Computed values

According to MS-PBEl, Ti2V2N (P4/mmm, tetragonal) (remark: doubtful: the cell and its end members may not have kept one structure) has a mixing energy relative to Ti4N and V4N in the Pm-3m structure of -18.04 meV/atom.